Relaxed structures from a DFT study of Na on Mg's site in Mg3CdTe4 (P-43m)

They can include metastable forms and reference structures, such as a clean host or a free molecule. Learned potentials proposed many of the starting structures, and made any amorphous part.

A periodic cell (Cd6Mg17NaTe24, charge +2, net moment 1 μB), relaxed in HSE06:
48
Lattice="6.4584 -6.4584 6.4584 6.4584 -6.4584 -6.4584 6.4584 12.9167 0" pbc="T T T"
Te 11.262 4.793 -4.785
Te 8.165 1.566 -4.729
Te 8.214 -4.178 -4.191
Mg 9.893 -0.106 -3.357
Mg 9.588 6.418 -3.292
Mg 12.861 3.173 -3.194
Mg 9.707 -6.327 -3.051
Na 5.554 -2.965 -3.024
Te 8.357 -2.204 -2.206
Te 11.267 -11.183 -1.672
Te 11.546 -4.855 -1.653
Te 8.1 4.748 -1.685
Te 14.465 4.878 -1.694
Te 14.664 -1.631 -1.587
Te 11.279 1.542 -1.619
Te 4.739 1.655 -1.633
Te 10.938 7.828 -1.329
Mg 9.849 -3.383 -0.087
Mg 9.731 3.219 -0.056
Mg 16.014 3.245 -0.082
Cd 6.58 6.5 -0.115
Cd 13.113 -6.483 0.023
Mg 16.149 -3.311 0.038
Cd 12.945 -0.061 -0.009
Mg 3.329 3.341 0.12
Cd 12.909 6.388 0.075
Mg 9.565 9.743 0.121
Cd 6.121 0.354 0.354
Te 10.95 -7.739 1.311
Te 7.995 -4.688 1.529
Te 11.295 -1.712 1.578
Te 8.233 1.562 1.611
Te 14.537 1.638 1.599
Te 5.107 4.821 1.571
Te 4.709 -1.572 1.721
Te 11.258 4.776 1.68
Te 8.053 8.092 1.683
Mg 9.516 -6.288 3.176
Mg 12.909 -3.279 3.205
Mg 6.475 -3.128 3.231
Mg 9.782 -0.094 3.243
Mg 6.673 3.243 3.215
Mg 12.927 3.188 3.221
Mg 9.693 6.481 3.218
Te 8.117 -8.07 4.79
Te 11.3 1.622 4.815
Te 8.18 -1.69 4.851
Cd 12.512 6.13 6.099

A periodic cell (Cd6Mg17NaTe24, charge +1), relaxed in DD-RSH-CAM:
48
Lattice="6.4584 -6.4584 6.4584 6.4584 -6.4584 -6.4584 6.4584 12.9167 0" pbc="T T T"
Te 11.216 4.802 -4.784
Te 8.166 1.561 -4.737
Te 8.335 -4.188 -4.205
Mg 9.905 -0.09 -3.361
Mg 12.841 3.205 -3.195
Mg 9.608 6.455 -3.215
Na 5.683 -3.075 -3.128
Mg 9.742 -6.361 -3.009
Te 8.425 -2.224 -2.224
Te 11.241 -11.169 -1.665
Te 11.584 -4.851 -1.66
Te 8.087 4.725 -1.699
Te 14.443 4.88 -1.696
Te 14.659 -1.626 -1.597
Te 4.727 1.635 -1.647
Te 11.269 1.559 -1.61
Te 11.013 7.903 -1.399
Mg 9.863 -3.424 -0.082
Mg 16.018 3.311 -0.054
Cd 6.623 6.527 -0.125
Mg 16.137 -3.31 0.032
Cd 12.952 -0.045 0.007
Mg 9.725 3.24 -0.04
Cd 13.063 -6.517 0.052
Mg 3.368 3.363 0.085
Cd 12.862 6.421 0.063
Mg 9.593 9.675 0.079
Cd 6.107 0.337 0.355
Te 11 -7.812 1.39
Te 8 -4.687 1.549
Te 11.289 -1.719 1.58
Te 8.223 1.568 1.612
Te 14.552 1.643 1.613
Te 5.122 4.85 1.555
Te 4.692 -1.595 1.719
Te 11.259 4.771 1.7
Te 8.038 8.122 1.709
Mg 9.53 -6.339 3.131
Mg 12.902 -3.3 3.207
Mg 6.468 -3.14 3.229
Mg 9.771 -0.096 3.24
Mg 12.928 3.189 3.225
Mg 6.657 3.258 3.208
Mg 9.69 6.493 3.205
Te 8.111 -8.074 4.804
Te 8.175 -1.69 4.847
Te 11.291 1.618 4.812
Cd 12.501 6.134 6.102

A periodic cell (Cd6Mg17NaTe24, net moment 1 μB), relaxed in DD-RSH-CAM with forces of up to 0.12 eV/Å left:
48
Lattice="6.4584 -6.4584 6.4584 6.4584 -6.4584 -6.4584 6.4584 12.9167 0" pbc="T T T"
Te 8.391 -5.067 -5.059
Te 11.309 -1.614 -4.824
Te 8.1 1.627 -4.839
Te 11.242 4.811 -4.815
Na 6.461 -3.257 -3.257
Mg 9.742 0.055 -3.246
Mg 6.469 3.196 -3.237
Mg 12.916 3.242 -3.243
Mg 9.641 6.432 -3.193
Mg 9.809 -6.56 -3.141
Te 11.306 -4.788 -1.657
Te 4.825 1.588 -1.657
Te 14.521 4.83 -1.652
Te 11.254 -11.254 -1.636
Te 1.662 -1.635 -1.624
Te 8.267 -1.568 -1.597
Te 14.554 -1.636 -1.64
Te 11.31 1.665 -1.628
Te 8.075 4.762 -1.627
Te 11.196 7.993 -1.592
Mg 3.335 3.325 -0.089
Cd 12.884 -6.456 0.007
Mg 9.722 -3.245 0.027
Mg 16.137 -3.241 -0.018
Cd 6.495 -0.033 -0.036
Cd 12.913 -0.009 0.002
Mg 9.702 3.223 0.013
Mg 16.105 3.26 0.008
Cd 12.867 6.444 0.01
Cd 6.489 6.458 -0.022
Mg 9.689 9.62 -0.001
Te 11.195 -8.03 1.558
Te 8.062 -4.806 1.616
Te 4.849 -1.672 1.597
Te 8.104 1.62 1.629
Te 14.549 1.625 1.643
Te 11.301 -1.649 1.661
Te 11.279 4.791 1.677
Te 8.079 8.088 1.656
Mg 9.658 -6.45 3.167
Mg 6.468 -3.239 3.232
Mg 9.696 -0.007 3.224
Mg 6.483 3.235 3.206
Mg 12.924 3.211 3.242
Mg 9.687 6.453 3.226
Te 8.085 -1.623 4.817
Te 11.284 1.625 4.825
Cd 12.804 6.396 6.401

A periodic cell (Cd6Mg17NaTe24, charge -1), relaxed in DD-RSH-CAM:
48
Lattice="6.4584 -6.4584 6.4584 6.4584 -6.4584 -6.4584 6.4584 12.9167 0" pbc="T T T"
Te 8.182 -4.887 -4.9
Te 11.271 4.83 -4.85
Te 11.256 -1.629 -4.838
Te 8.114 1.62 -4.843
Mg 9.705 -6.464 -3.271
Na 6.459 -3.212 -3.215
Mg 12.894 -3.195 -3.234
Mg 9.708 0.021 -3.2
Mg 6.478 3.182 -3.231
Mg 12.903 3.265 -3.239
Mg 9.682 6.43 -3.205
Te 8.082 -8.075 -1.668
Te 11.262 -4.784 -1.667
Te 4.836 1.602 -1.665
Te 8.116 11.231 -1.665
Te 8.214 -1.555 -1.553
Te 14.555 -1.633 -1.641
Te 17.739 1.63 -1.631
Te 11.303 1.675 -1.627
Te 8.087 4.777 -1.632
Te 11.181 8.008 -1.565
Mg 9.675 -9.656 -0.03
Cd 12.873 -6.448 -0.026
Mg 9.704 -3.207 0.027
Mg 16.146 -3.233 -0.008
Cd 0.058 -0.013 -0.024
Cd 6.492 -0.004 0.006
Cd 12.919 0.004 0.007
Mg 3.245 3.186 -0.03
Mg 9.689 3.224 0.023
Cd 6.467 6.445 -0.002
Cd 12.887 6.448 0.002
Mg 9.681 9.648 0.019
Te 11.187 -8.022 1.547
Te 8.072 -4.805 1.63
Te 4.84 -1.663 1.631
Te 14.583 1.625 1.629
Te 11.315 -1.642 1.677
Te 8.09 1.665 1.677
Te 11.284 4.786 1.675
Te 8.068 8.088 1.672
Mg 9.665 -6.461 3.187
Mg 6.458 -3.232 3.236
Mg 9.679 -0.009 3.229
Mg 12.936 3.19 3.227
Mg 9.699 6.46 3.231
Te 8.099 -1.64 4.824
Te 11.279 1.624 4.818

A periodic cell (Cd6Mg17NaTe24, net moment 1 μB), relaxed in DD-RSH-CAM:
48
Lattice="6.4584 -6.4584 6.4584 6.4584 -6.4584 -6.4584 6.4584 12.9167 0" pbc="T T T"
Te 8.386 -5.119 -5.138
Te 11.276 -1.6 -4.81
Te 8.085 1.628 -4.816
Te 11.229 4.813 -4.813
Na 6.519 -3.3 -3.293
Mg 9.708 0.051 -3.192
Mg 6.463 3.205 -3.213
Mg 12.904 3.253 -3.234
Mg 9.644 6.443 -3.183
Mg 9.79 -6.533 -3.135
Te 11.275 -4.761 -1.641
Te 1.67 -1.646 -1.632
Te 8.217 -1.592 -1.597
Te 14.537 -1.626 -1.626
Te 4.826 1.588 -1.635
Te 11.301 1.682 -1.611
Te 17.694 1.673 -1.649
Te 8.076 4.781 -1.607
Te 14.508 4.851 -1.644
Te 11.206 8.01 -1.585
Mg 3.327 3.339 -0.099
Cd 12.864 -6.434 0.005
Mg 9.701 -3.193 0.048
Mg 16.111 -3.242 -0.002
Cd 6.529 -0.024 -0.017
Cd 12.9 0.004 0.019
Mg 9.697 3.238 0.037
Mg 16.093 3.271 0
Cd 6.472 6.464 -0.003
Cd 12.867 6.465 0.038
Mg 9.7 9.638 0.016
Te 11.21 -8.051 1.557
Te 8.077 -4.802 1.641
Te 4.843 -1.642 1.613
Te 11.3 -1.631 1.69
Te 14.553 1.634 1.65
Te 8.09 1.654 1.657
Te 11.277 4.807 1.697
Te 8.071 8.105 1.658
Mg 9.683 -6.458 3.172
Mg 6.464 -3.226 3.234
Mg 9.683 0.016 3.235
Mg 12.919 3.204 3.249
Mg 6.455 3.258 3.219
Mg 9.662 6.463 3.232
Te 8.072 -1.604 4.82
Te 11.273 1.637 4.842
Cd 12.769 6.362 6.349

A periodic cell (Cd6Mg17NaTe24, charge +2, net moment 1 μB), relaxed in DD-RSH-CAM:
48
Lattice="6.4584 -6.4584 6.4584 6.4584 -6.4584 -6.4584 6.4584 12.9167 0" pbc="T T T"
Te 11.259 4.788 -4.783
Te 8.168 1.57 -4.727
Te 8.222 -4.173 -4.186
Mg 9.892 -0.102 -3.357
Mg 9.583 6.411 -3.298
Mg 12.862 3.174 -3.195
Mg 9.71 -6.329 -3.049
Na 5.558 -2.967 -3.023
Te 8.36 -2.207 -2.209
Te 11.262 -11.18 -1.678
Te 11.543 -4.85 -1.656
Te 8.104 4.743 -1.687
Te 14.472 4.873 -1.7
Te 14.668 -1.635 -1.59
Te 11.276 1.546 -1.624
Te 4.737 1.659 -1.636
Te 10.922 7.825 -1.327
Mg 9.85 -3.384 -0.086
Mg 9.73 3.216 -0.054
Mg 16.015 3.244 -0.083
Cd 6.577 6.499 -0.114
Cd 13.111 -6.483 0.022
Mg 16.149 -3.312 0.038
Cd 12.944 -0.062 -0.008
Mg 3.329 3.344 0.116
Cd 12.917 6.386 0.079
Mg 9.561 9.753 0.124
Cd 6.13 0.348 0.346
Te 10.941 -7.746 1.319
Te 8.001 -4.681 1.535
Te 11.292 -1.716 1.583
Te 8.235 1.568 1.617
Te 14.541 1.643 1.602
Te 5.101 4.816 1.576
Te 4.708 -1.573 1.723
Te 11.253 4.775 1.68
Te 8.06 8.096 1.685
Mg 9.516 -6.286 3.178
Mg 12.909 -3.28 3.205
Mg 6.473 -3.127 3.232
Mg 9.782 -0.093 3.241
Mg 6.671 3.243 3.218
Mg 12.924 3.189 3.219
Mg 9.692 6.48 3.218
Te 8.119 -8.073 4.784
Te 8.183 -1.693 4.846
Te 11.296 1.626 4.81
Cd 12.516 6.135 6.103
